According to hybrid DFT (HSE06), N incorporated on the O sublattice in SrHOBr (P6_3mc) (1 out of 8) has a net spin magnetic moment per cell of 1 Bohr magnetons. According to DD-PBE0, Sb incorporated on the W sublattice in AlWO4 (C2/m) (1 out of 6) (remark: doubtful) has a net spin magnetic moment per cell of 1 Bohr magnetons. At the DFT (r2SCAN) level, Cr incorporated on the Fe sublattice in CuAl2-type FeGe2 (1 out of 8) (remark: doubtful) shows a net spin magnetic moment per cell of 13.11 Bohr magnetons. At the DFT (r2SCAN) level, Sc incorporated on the Ni sublattice in L12 Ni3Pt (1 out of 24) (remark: doubtful) shows a net spin magnetic moment per cell of 20.51 Bohr magnetons. At the DFT (PBEsol) level, Nb incorporated on the Zn sublattice in rock-salt ZnO (Fm-3m) (1 out of 16) (remark: doubtful: the moment doesn't fit the electron count, so bands are partly filled on this k-mesh) shows a net spin magnetic moment per cell of 2.037 Bohr magnetons and a maximum local spin moment of 1.146 Bohr magnetons. According to DFT (r2SCAN), O incorporated on the F sublattice (2-fold site) in Tl4LiF5 (I4/m) (1 out of 15) (remark: doubtful) has a net spin magnetic moment per cell of 1 Bohr magnetons and a maximum local spin moment of 0.312 Bohr magnetons. At the DFT (r2SCAN) level, N substituting for O (site 1 of 3) in FeSeO4 (Pmn21) (3.12% N) (remark: not the ground state) shows a net spin magnetic moment per cell of 33 Bohr magnetons and a maximum local spin moment of 3.686 Bohr magnetons. According to DFT (PBEsol), Al incorporated on the B sublattice in MnB2TiO6 (R-3) (Al doping level: 7.14%) has a net spin magnetic moment per cell of 35 Bohr magnetons and a maximum local spin moment of 4.202 Bohr magnetons. At the DFT (r2SCAN) level, a neutral Sb vacancy in CdSb2O6 (P-31m) (27-atom cell) shows a net spin magnetic moment per cell of 5 Bohr magnetons and a maximum local spin moment of 0.641 Bohr magnetons. According to DFT (LDA), Ti incorporated on the In sublattice in chalcopyrite InAgS2 (1 out of 10) (remark: doubtful: the moment doesn't fit the electron count, so bands are partly filled on this k-mesh) has a net spin magnetic moment per cell of 0.750 Bohr magnetons and a maximum local spin moment of 0.553 Bohr magnetons. According to LDA+U, the neutral O vacancy (site 3 of 4) in NiMgP2O7 (C2) (33-atom simulation cell) has a net spin magnetic moment per cell of 6 Bohr magnetons and a maximum local spin moment of 1.781 Bohr magnetons. According to DFT (r2SCAN), the neutral H vacancy (site 2 of 2) in GdH2O2Cl (P2_1/m) (24-atom simulation cell) has a net spin magnetic moment per cell of 29 Bohr magnetons and a maximum local spin moment of 6.946 Bohr magnetons. At the BEEF-vdW level, Ge incorporated on the O sublattice (site 3 of 4) in VTaO5 (Pnma) (1 out of 20) shows a net spin magnetic moment per cell of 2.001 Bohr magnetons. According to r²SCAN+D3(BJ)-ATM, Cl substituting for O in Rb3IrO4 (I4/mmm) (6.25% Cl) has a net spin magnetic moment per cell of 7.01 Bohr magnetons and a maximum local spin moment of 0.788 Bohr magnetons. According to DFT (PBEsol), Ba incorporated on the K sublattice in RhKCs2F6 (Fm-3m) (1 out of 4) has a net spin magnetic moment per cell of 1 Bohr magnetons and a maximum local spin moment of 0.238 Bohr magnetons. According to DD-r²SCANH, the neutral Mg vacancy in HfMgO3 (R-3) (70-atom simulation cell) has a net spin magnetic moment per cell of 2 Bohr magnetons.